DFT-LDA predicts that monoclinic Pt2PdNi3 [P2/m] (with the lattice vectors of Co2PdNi3) has a magnetic moment of 0.3 μ_B/atom.